Calculated properties

* InGaZnO4 (amorphous), O atom (bonded to 2 In and 1 Ga; 3.24 Å from the defect) at interstitial H (charge -1; as a hydroxyl; nearest metals Zn at 2.2 Å, Ga at 2.4 Å, Ga at 2.6 Å, In at 2.7 Å and Ga at 3.1 Å): DFT (r2SCAN) (remark: such values missed their lab check; a learned potential made the glass; the structure isn't a minimum in HSE06; metals trap two of the electrons, and in HSE06 such forms are almost never as stable as charge +1; includes a lasting rearrangement of the glass) quadrupole coupling C_Q of ¹⁷O 5.04 MHz, field-gradient asymmetry η 0.38